DFT results

Q: What does DFT (PBEsol) give for cadmium diarsenide (CdAs2) (I4122, #98)?
A: The heat of formation is -0.04 eV/atom.
In the lab, it shows a formation enthalpy of -17.5 kJ/mol (tetragonal, 298 K).

Q: What does vdW-DF-C09 give for CNNbTi (R3m, #160) (remark: doubtful: it includes the strain energy of another functional's geometry)?
A: The heat of formation is -1.40 eV/atom.

Q: What does DFT (LDA) give for Ni8SnGeSi6 (Amm2) (remark: doubtful: it includes the strain energy of another functional's geometry)?
A: The heat of formation is -0.40 eV/atom.

Task: estimate the PET-MAD-S 1.6 (machine-learned potential) result for AlIn3Ga4As8 (P3m1).
Answer: heat of formation -0.41 eV/atom

Q: What does DFT (PBEsol) give for Fe2MnNi3 (Pmmm, #47)?
A: The heat of formation is -0.01 eV/atom.

Q: What does DFT (PBEsol) give for Ba2IrO8RhSr2 (Amm2, #38)?
A: The heat of formation is -2.06 eV/atom.

Task: estimate the BLYP result for BaCdGe4SiSr2 (Cm, #8) (remark: doubtful: it includes the strain energy of another functional's geometry).
Answer: heat of formation -0.33 eV/atom

Q: What does PET-MAD-S 1.6 (machine-learned potential) give for HfZr3C4 (Cmmm)?
A: The heat of formation is -1.07 eV/atom.

Task: estimate the PBE+D3(BJ) result for C3Ge2Si4Sn (P3m1, #156) (remark: doubtful: it includes the strain energy of another functional's geometry).
Answer: heat of formation 0.36 eV/atom

Task: estimate the PBE+D3 result for an isolated sheet of GeSSe (P3m1, #156) (1 layer thick).
Answer: heat of formation -0.14 eV/atom

Q: What does MACE-MPA-0 (machine-learned potential) give for gadolinium aluminate (GdAlO3) (R-3c, #167)?
A: The heat of formation is -3.42 eV/atom.
As measured, GdAlO3 (perovskite, Pnma) has a formation enthalpy of -1785 kJ/mol (298 K).

Task: estimate the PET-OMAD-S (machine-learned potential) result for AlCdGaTe4 (I-4, #82).
Answer: heat of formation -0.36 eV/atom